Calculated properties

When Ga at the Σ17 (410)[001] symmetric tilt grain boundary in fcc Cu (substituting for Cu 2.2 Å from the boundary plane, one solute atom per 0.79 nm²) is calculated with DFT-r2SCAN (remark: this method missed its lab check), the segregation energy from substitutional solution in bulk copper (negative when the solute is bound) is -0.06 eV.

When Ru at the coincidence interface of Cu(111) with Ta-terminated rock-salt TaN(111) (substituting on the most compressed Cu site, one solute atom per 0.72 nm², matched at 13:9 surface cells, rotated by 13.9°, TaN strained by -2.3% and -2.3%) is calculated with DFT-r2SCAN (remark: not checked against measurements; an idealized interface, with no sites tried inside the TaN; the partner has distorted; the solute relaxes over 1 Å off that site), the segregation energy from substitutional solution in bulk copper (negative when the solute is bound) is -0.37 eV.